Computed values

crystal, space group, system, theory, result
orthorhombic Al6GeTi3, Cmmm, -, PBEsol, magnetic moment 0.00 μB per atom
trigonal C8Sc4Zr5, P-3m1, -, r2SCAN, theoretical band gap 0.00 eV
NaTcO4, Cmcm, -, r2SCAN, bulk modulus B0 20 GPa
cristobalite-like germanium(IV) selenide, I-42d, (100) slab, r²SCAN+rVV10, surface energy per unit area 0.49 J/m²
tetragonal AsCd2ClCs2Te, I4mm, -, r2SCAN, shear modulus of elasticity 8 GPa; modulus of elasticity 20 GPa
Cs2Zn5Te6, P-4m2, -, r²SCAN+rVV10, bulk modulus B0 35 GPa
rhombohedral CsTe4Y3, R3m, -, r²SCAN+rVV10, bulk modulus B0 43 GPa
hexagonal S40Ti37, P-6m2, -, r2SCAN, volume 15.5 Å³ per atom
cubic Au3CaCu4O12, Im-3, (110) slab, r2SCAN, surface energy per unit area 1.04 J/m²
trigonal C3Cu5N, P3m1, -, r²SCAN+rVV10, bulk modulus B0 224 GPa
orthorhombic InIr3S3Te2, P212121, (110) slab, r²SCAN+rVV10, surface energy per unit area 1.16 J/m²
monoclinic I6ThTl2, C2/c, -, r²SCAN+rVV10, density 6.58 g/cm^3; energy above the lowest-energy combination of other phases 25 meV/atom; E_coh 3.27 eV atom⁻¹